DFT results

compound	symmetry	case	method	remark	result
monoclinic hafnium dioxide	-	Ba_Hf–Ba_Hf center, charge -1, spin 1/2, about C1 symmetry, nucleus: Hf with 8 O at 2.12 to 2.32 Å, 2.32 Å from the atom with the most spin	DD-PBE0 on HSE06 geometries	this charge is never the stable one; the isotropic part lacks core polarization	Hf-177 isotropic HFCC -15.2 MHz; ¹⁷⁷Hf anisotropic hyperfine parameter b (A∥ = a + 2b) -0.69 MHz
carbon (C)	Fd3̄m, No. 227	C-site Al at the (111) ISF, charge 0, with its carrier, as in a heavily doped crystal	PBEsol on rescaled r²SCAN geometries (VASP)	not checked against measurements	E_seg at the site nearest the fault plane, negative for binding -0.657 eV
amorphous oxide with a metal composition of In:Ga:Zn = 1:4:1	-	In atom (with a share of the trapped electrons; neighbours O at 2.14, 2.21 and 2.22 Å; nearest metal In at 2.86 Å; 5.94 Å from the defect) at interstitial H (charge -1; as a hydroxyl; nearest metals Ga at 2.4 Å, Ga at 2.5 Å, Ga at 2.6 Å, Ga at 3.0 Å and In at 3.1 Å)	LAK ΔSCF on r²SCAN geometries	not checked against measurements; a learned potential made the glass; metals trap two of the electrons, and in HSE06 such forms are almost never as stable as charge +1; without the cell's charged background, about 0.2 eV higher per unit of positive charge	In 3d core-level shift (CLS) from the mean In binding energy in the pristine film -0.16 eV
Al(CH₃)₂Cl* → Al(CH₃)Cl* + CH₃* over IrAl(110) terminated by Al and Ir, F precoverage 9.8 nm⁻²	-	1.02 nm² cell	r²SCAN+rVV10//rev-vdW-DF2	the same calculation in rev-vdW-DF2 missed its lab check on clean surfaces' barriers; the layer has a lower arrangement that the search missed; the barrier may be too high, as the path starts above the reactants' lowest state; the saddle has no imaginary mode on a rigid slab; the surface itself rearranges; the layer rearranges into a higher form than its reference, and a lower one may exist; the search may have missed a lower arrangement of the layer; may include a further rebuilding of the surface; an earlier saddle may be higher; the clean surface's value is doubtful; further bonds break past the saddle	ETS(covered) − ETS(clean), both relative to the gas phase -0.55 eV
hafnium zirconate (HfZrO₄)	Pc, No. 7	C_O–Ga_Hf center, polar orthorhombic phase, Hf and Zr in alternate (001) planes, charge +3, at a 3-fold site of O, C1 symmetry, local vibrational mode: the highest of 4	HSE06 at r²SCAN's lattice	its lab check passed, but had no case like this; the structure may be metastable in r2SCAN	harmonic vibrational wavenumber 1166 1/cm
diamond cubic Si	Fd-3m	Pt on Si's site next to Sb on Si's site, charge 0, spin 1/2, about Cs symmetry, nucleus: Si with 1 Pt at 2.30 Å and 3 Si at 2.32 to 2.41 Å, 2.3 Å from the atom with the most spin, mean of 2 alike	hybrid DFT (HSE06)	-	N↑ − N↓ in the atom's Voronoi cell 0.056 electrons; local s-channel spin population (PAW-sphere projection) 0.002 electrons; PAW-sphere p spin population of the atom 0.011 electrons; d-orbital spin population in the atom's PAW sphere 0.005 electrons
fluorine incorporated in place of oxygen in an amorphous Ga-Zn-O network (Ga-to-Zn ratio of 1 to 1)	-	at an O site originally bonded to Ga at 1.84 Å, Ga at 1.89 Å, Zn at 1.91 Å, Fermi level at the conduction band minimum, against ½F2 and ½O2	DD-PBE0	a learned potential made the glass; not checked against measurements; one site in one model; includes a lasting rearrangement of the glass	charged-state formation energy (q = +1) 0.37 eV
polar Pca2₁ phase of HfO₂ with 6.25 cat.% La and 6.25 cat.% Ta	-	(001) film at 0% biaxial strain, one quasi-random Hf28La2Ta2O64 cell, uniform polarization reversal through the tetragonal structure	HSE06 on r²SCAN+rVV10 geometries	the tetragonal structure is distorted	computed energy gap (at the transition state) 5.46 eV
amorphous In-Zn-O with In:Zn = 2:1	-	O atom (bonded to 1 In and 2 Zn; to 2 In and 2 Zn without the defect; 3.39 Å from the defect) at an O vacancy holding two H (charge +2; as one H on metal and a hydroxyl; the missing O was bonded to 1 In and 2 Zn; nearest metals Zn at 1.7 Å, In at 2.1 Å, Zn at 2.5 Å, In at 3.4 Å and In at 3.5 Å)	LAK on r²SCAN geometries	such values missed their lab check; a learned potential made the glass	¹⁷O C_Q 4.35 MHz
perovskite CaTiO3 with 1 Nd for Ca and 1 Al for Ti in 8 formula units	-	one quasi-random cell, stress-free, space group P1	r²SCAN+rVV10	not checked against measurements	effective coordination number (ECoN) of Nd 8.5; maximum displacement of neodymium atoms from their ideal sites 0.16 angstrom; ⟨Ti–X⟩ bond length 1.949 angstrom; minimum Ti bond distance d_min 1.901 angstrom; effective coordination number (ECoN) of Ti 6; maximum displacement of titanium atoms from their ideal sites 0.05 angstrom
amorphous oxide with a metal composition of In:Ga:Zn = 4:1:1	-	O atom (bonded to 1 In, 1 Ga and 1 Zn; 3.25 Å from the defect) at an O vacancy holding one H (charge +1; as H on metal; the missing O was bonded to 2 In, 1 Ga and 1 Zn; nearest metals Ga at 1.6 Å, Zn at 2.1 Å, In at 2.4 Å, In at 2.5 Å and Ga at 3.2 Å)	DFT (r2SCAN)	such values missed their lab check; a learned potential made the glass	¹⁷O C_Q 5.18 MHz; ηQ 0.51
amorphous oxide with a metal composition of In:Ga:Zn = 2:1:3	-	Zn atom (bonded to 4 O at 1.97 to 2.03 Å), defect-free, quenched sample 4	LAK on r²SCAN geometries	such values missed their lab check; a learned potential made the glass	zinc-67 quadrupolar coupling C_Q -4.3 MHz
zinc-blende CdTe	F-43m	F on Te's site, charge +1, atom: Cd with 1 F at 2.22 Å and 3 Te at 2.82 to 2.89 Å, 2.2 Å from the defect	PBEsol ΔSCF on r²SCAN geometries	such values missed their lab check, which had only other elements	EB(Cd 3d) − EB(Cd 3d, perfect crystal) 0.24 eV
a-SiO₂ (1.4 free OH nm⁻²)	-	etch step (*O)3Si(OH) + HF(g) + H2O(g) → (*O)3SiF + H2O(g) + H2O(g) (HF replacing OH, with H2O as the proton's relay), at the Si that starts bonded to O at 1.62, O at 1.63, O at 1.65 and O at 1.66 Å, whose 1.62 Å bond breaks, 1.45 nm² cell	transition-state theory on HSE06-D3(BJ)//r²SCAN+rVV10	r2SCAN+rVV10 missed its lab check on barriers; one patch of a glass that a learned potential made; one site of one small amorphous model; the products lie above the transition state; the surface is metastable, as it has a lower form	log₁₀[k(25 °C)/s⁻¹] for reaction from the adsorbed complex -1.0; log₁₀[k(250 °C)/s⁻¹] for reaction from the adsorbed complex 4.2; log₁₀[k(600 °C)/s⁻¹] for reaction from the adsorbed complex 7.0
a single Co adatom on Ru(0001) with Sb in a quarter of its top layer	-	-	DFT-PBEsol	the added element's arrangement is assumed	shortest adatom–Ru bond length at the global-minimum site 2.34 angstrom; zad − z_top(clean) at the lowest-energy site 1.30 angstrom; Bader charge in the ground-state adsorption site 0.10 e; size of the adatom's Hirshfeld spin moment at its lowest-energy binding site 1.74 μB
elementary step AlH₂* → AlH* + H* at the Al/Ru-terminated (110) surface of RuAl	-	-	rev-vdW-DF2	this method puts whole depositions too far uphill	surface reaction energy ΔE, each adsorbate in its own cell -0.13 eV
reaction Ir(MeCp)(cod)* → Ir(cyclo[C(CH2)CHCHCHCH])(cod)* + H* on Ir(211) precovered with 7.7 NH per nm²	-	1.82 nm² cell, cod: 1,5-cyclooctadiene	rev-vdW-DF2	-	breaking C-H bond distance at the TS 1.92 angstrom; transition-state imaginary-mode wavenumber with immobile slab atoms, sign dropped 543 1/cm; q_ads(TS), net Bader charge -0.14 e; ΔE_ZPE‡ for the forward reaction -0.21 eV
In₄AsP₃	P4̄3m, No. 215	Br_P, an ordered alloy, in the growth that favours it most, with chemical potentials relative to the elements of -1.27 eV for Br and -0.5 eV for P	r²SCAN+rVV10 with HSE06 band edges + a hydrogenic model with r²SCAN's band mass	not checked against measurements	formation energy in the +1 charge state with the Fermi level at the valence band maximum 0.71 eV; formation energy in the 0 charge state with the Fermi level at the valence band maximum 1.85 eV
amorphous In-Zn-O with In:Zn = 1:5	-	Zn atom (bonded to 4 O at 1.95 to 2.04 Å), defect-free, quenched sample 3	LAK on r²SCAN geometries	such values missed their lab check; a learned potential made the glass	zinc-67 quadrupolar coupling C_Q 16.3 MHz
SiH₃SiH₂SiH₂ adsorbed on the F-precovered Si-terminated C54-TiSi₂(111) surface (15.4 F/nm²)	-	1.36 nm² cell	rev-vdW-DF2	the surface itself rearranges; the layer rearranges into a lower form than its reference; the layer has a lower arrangement that the search missed; may include a further rebuilding of the surface	adsorbate net charge from Bader charge analysis 0.28 e; adsorption-induced work function change -0.33 eV; wavenumber of the stiffest harmonic adsorbate mode 2182 1/cm
monoclinic P21/c Hf₀.₅Zr₀.₅O₂ with 6.25% cation-site Al doping and 1.56% of O sites vacant for charge compensation	-	clamped to the polar phase's (001) plane at +1% biaxial strain, in its own lowest orientation, one quasi-random Hf15Zr15Al2O63 cell	DFT (LDA)	not checked against measurements	relative energy (polar Pca2_1 film = 0) -35.7 meV per formula unit
metallic rhodium (Rh)	Fm3̄m, No. 225	brittle cleavage on a (111) plane containing an interstitial hydrogen layer, 15.99 H per nm² or 1 per primitive cell of the plane, neutral cell, cut between atomic planes 2.19 Å apart	DFT (r2SCAN)	-	decohesion energy for complete rigid separation 3.068 J m-2
bare MgO(100) surface	-	surface Mg atom (bonded to 4 O, and to F of the adsorbate; 0.1 Å below the adsorbate-free surface's top heavy atom; one of 2 alike) beside the adsorbed product of the step WF6 → WF5* + F*, coverage 0.71 per nm²	PBEsol ΔSCF on r²SCAN+rVV10 geometries	its lab check passed, but had no case like this; its calibration, in a metal, may not carry over; the product may have lower forms	Mg 2p3/2 BE (vs. E_vac of the adsorbate-free surface, one-point calibration to experiment) 54.19 eV
amorphous oxide with a metal composition of In:Ga:Zn = 1:1:2	-	O atom (bonded to 1 In and 2 Zn; 3.18 Å from the defect) at an O vacancy (charge +2; the missing O was bonded to 1 In and 2 Ga; nearest metals Ga at 1.8 Å, In at 2.4 Å, Ga at 2.7 Å, Ga at 3.2 Å and In at 3.6 Å)	LAK on r²SCAN geometries	such values missed their lab check; a learned potential made the glass	¹⁷O C_Q -3.60 MHz
N diffusion along the Σ11 symmetric tilt grain boundary of fcc Ag with boundary plane (113) and tilt axis [11̄0]	-	-	DFT (r2SCAN)	this method missed its lab check	energy of substitutional N relative to the lowest-energy N configuration there 0.68 eV; energy of the N interstitial relative to the lowest-energy N configuration there 0.00 eV
protolytic elimination of HCl from SiCl₃OH + H₂O to form SiCl₂(OH)₂ in the gas phase	-	-	ωB97X-D3(BJ)	-	Si-O distance (new bond, first product) 1.62 angstrom; MBO(Si–O) for the new bond in the first product 1.32; first product's Hirshfeld charge on silicon 0.47 e; newly formed H–Cl bond distance in product 2 1.28 angstrom; MBO(H–Cl) for the new bond in the second product 0.99
amorphous In-Ga-Zn oxide (In:Ga:Zn = 2:3:1)	-	In atom (with a share of the trapped electrons; neighbours O at 2.18, 2.20, 2.28, 2.45 and 2.45 Å; nearest metal Ga at 2.65 Å; 4.14 Å from the defect) at interstitial H (charge -1; as a hydroxyl; nearest metals Ga at 2.4 Å, Zn at 2.6 Å, In at 2.8 Å, Ga at 3.0 Å and Ga at 3.1 Å)	HSE06 on r²SCAN geometries	such values missed their lab check, which had only other elements; a learned potential made the glass; metals trap two of the electrons, and in HSE06 such forms are almost never as stable as charge +1; includes a lasting rearrangement of the glass	C_Q (e²qQ/h) of ¹¹⁵In -375 MHz; ηQ 0.38
Al₆Re	Cmcm, No. 63	0.2 at.% excess Al	r²SCAN + transition-state theory with r²SCAN vibrations	this method missed its lab check on diffusion in compounds; a lower path may exist; may depend on the cell's size	activation energy for net-transport (non-tracer) diffusion of whole formula units along the c axis at 300 °C 3.93 eV; lg(D∥c/(cm²/s)) for net, non-tracer transport of complete formula units, T = 100 °C -54.8; lg(D∥c/(cm²/s)) for net, non-tracer transport of complete formula units, T = 300 °C -36.3; lg(D∥c/(cm²/s)) for net, non-tracer transport of complete formula units, T = 400 °C -31.1; pre-exponential factor of the net-transport (non-tracer) diffusion coefficient of whole formula units along the c axis 0.02 cm²/s; pressure-derived activation volume Va of the formula-unit mass-transport diffusivity (non-tracer), along [001] 1.06 atomic volumes
amorphous oxide with a metal composition of In:Ga:Zn = 5:1:6	-	Ga atom (bonded to 4 O; 3.85 Å from the defect) at interstitial H (charge -1; as H on metal; nearest metals Zn at 1.6 Å, Zn at 1.7 Å, In at 3.1 Å, In at 3.4 Å and Zn at 3.4 Å)	DFT (r2SCAN)	not checked against measurements; a learned potential made the glass; usually not the lowest form at this charge; includes a lasting rearrangement of the glass; without the cell's charged background, about 0.2 eV higher per unit of positive charge; with the core hole its sign may differ	initial-state chemical shift of the Ga 1s binding energy from its mean in the defect-free film 0.13 eV; Ga 1s BE shift (initial state only, same atom, defective minus pristine) -0.09 eV
amorphous InGaZnO₄ with a low mass density of 5.53 g cm⁻³	-	O atom (bonded to 2 Ga and 1 Zn; 3.47 Å from the defect) at an O vacancy with one H 2.2 Å away (charge -1; as H on metal; the missing O was bonded to 2 In and 1 Ga; the metals nearest to the vacant site are In at 1.4 Å, In at 1.9 Å, Ga at 2.9 Å, Zn at 3.0 Å and Ga at 3.1 Å)	LAK on r²SCAN geometries	such values missed their lab check; a learned potential made the glass; it may ionize in a larger cell; metals trap two of the electrons, and in HSE06 such forms are almost never as stable as charge +1	¹⁷O C_Q -4.67 MHz
amorphous oxide with a metal composition of In:Ga:Zn = 1:3:6	-	Zn atom (bonded to 4 O at 1.93 to 2.02 Å), defect-free, quenched sample 8	r²SCAN with semicore states	such values missed their lab check; a learned potential made the glass	zinc-67 quadrupolar coupling C_Q 14.9 MHz
shorted capacitor of monoclinic (P21/c) ZrO2 (001) between RuAl(110) electrodes	-	8 cation planes thick, clamped to the polar phase's lattice, twofold axis a along the polar phase's long axis, CsCl-type RuAl strained to fit the film, abrupt single-domain model	PBEsol with a finer k-mesh on r²SCAN+rVV10 geometries	the same calculation in HSE06 missed its lab check	interfacial EC − EF (top and bottom average) 0.90 eV; EF − E_VBM (mean of both interfaces) 2.73 eV